[rSCAN] cubic Ir2ZnGe (space group Fm-3m): N(E) within ~0.2 eV of EF = 0.387 states/eV per atom, ⟨vF⟩ = 3.611 10⁵ m/s
[TM] HfTa4Mo (space group Amm2), on the lattice of Ta4NbMo: N(E) within ~0.2 eV of EF = 1.286 states/eV per atom
[optPBE-vdW] monoclinic FeLa2MgO6 (space group C2/m), at 6 GPa: N(E) within ~0.2 eV of EF = 0.503 states/eV per atom, spin polarization around the Fermi energy = -100 %, maximum local spin moment = 1.629 Bohr magnetons
[LDA] Ir2AgCu4 (space group R3m): N(E) within ~0.2 eV of EF = 0.633 states/eV per atom
[HSE06] cubic In2Rh (space group Fm-3m): N(E) within ~0.2 eV of EF = 0.415 states/eV per atom, ⟨vF⟩ = 10.73 10⁵ m/s
[HSE06] tetragonal AlCuAg2Se4 (space group I-4): N(E) within ~0.2 eV of EF = 0.636 states/eV per atom
[r2SCAN] cubic Y6Mg2N (space group Fm-3m), -1.6% biaxial strain in the (001) plane: N(E) within ~0.2 eV of EF = 0.815 states/eV per atom, E_strain = 4.340 meV/atom, half-trace of the in-plane stress tensor (compression negative) = -1.640 GPa
[r2SCAN] hexagonal Mg3Pd2Y (space group P6/mmm), on the lattice of YNi2Mg3: N(E) within ~0.2 eV of EF = 0.539 states/eV per atom
[SOGGA] rhombohedral Cu3NiCo4 (space group R-3m), +1% biaxial strain in the (10-10) plane: N(E) within ~0.2 eV of EF = 1.075 states/eV per atom, spin polarization around the Fermi energy = -71.68 %, maximum local spin moment = 1.630 Bohr magnetons
[LAK] tetragonal ZnFe6Ta (space group P4/mmm): N(E) within ~0.2 eV of EF = 0.474 states/eV per atom, spin polarization around the Fermi energy = -60.28 %, maximum local spin moment = 2.547 Bohr magnetons
[PBEsol] rhombohedral ZrFe2PbO6 (space group R32), on the lattice of PbAl2ZrO6: N(E) within ~0.2 eV of EF = 0.453 states/eV per atom, spin polarization around the Fermi energy = -74.62 %, maximum local spin moment = 2.325 Bohr magnetons
[AM05] HfV2SiC4 (space group P3m1): N(E) within ~0.2 eV of EF = 0.662 states/eV per atom
[WC] rhombohedral Ga2Cu3Pt2 (space group R3m), +1.5% uniaxial strain along [0001]: N(E) within ~0.2 eV of EF = 0.406 states/eV per atom
[rVV10] Sn3Se2Te4 (space group P-6m2): N(E) within ~0.2 eV of EF = 0.515 states/eV per atom
[vdW-DF3-opt2] orthorhombic Sc4Sb3Se (space group Cmmm): N(E) within ~0.2 eV of EF = 0.327 states/eV per atom
[HSE06] tetragonal PbZn2Au (space group P4/mmm): N(E) within ~0.2 eV of EF = 0.300 states/eV per atom, ⟨vF⟩ = 12.06 10⁵ m/s
[PBEsol] trigonal Al5Pt (space group P-3m1): N(E) within ~0.2 eV of EF = 0.382 states/eV per atom
[PBEsol+SOC] tetragonal CuPt4Cr3 (space group P4/mmm) (remark: not the ground state): N(E) within ~0.2 eV of EF = 0.912 states/eV per atom, maximum on-site orbital magnetic moment (absolute value) = 0.009 Bohr magnetons
[PBEsol] Ti5Pt (space group Cmmm), +2% uniaxial strain along [010]: N(E) within ~0.2 eV of EF = 1.264 states/eV per atom, E_strain = 1.724 meV/atom, σ (uniaxial, tension positive) = 2.281 GPa
[mBEEF] cubic SnS (space group Pm-3m): N(E) within ~0.2 eV of EF = 0.467 states/eV per atom, ⟨vF⟩ = 5.687 10⁵ m/s
[SG4] orthorhombic CoIrZr (space group Imma), -1.5% biaxial strain in the (010) plane: N(E) within ~0.2 eV of EF = 1.156 states/eV per atom
[PBEsol] tetragonal Mo4Ti3 (space group I4/mmm), on the lattice of V3Mo4: N(E) within ~0.2 eV of EF = 1.222 states/eV per atom
[HSE06] Sr6ZnIn (space group Cmmm): N(E) within ~0.2 eV of EF = 0.580 states/eV per atom
[r2SCAN] hexagonal AlRhU (space group P-62m), +2.25% uniaxial strain along [0001]: N(E) within ~0.2 eV of EF = 0.920 states/eV per atom, spin polarization around the Fermi energy = 40.67 %, maximum local spin moment = 2.178 Bohr magnetons; vs measured: unstrained AlRhU (ZrNiAl type, P-62m): ordered moment 0.94 μB (for U, polarized neutron diffraction)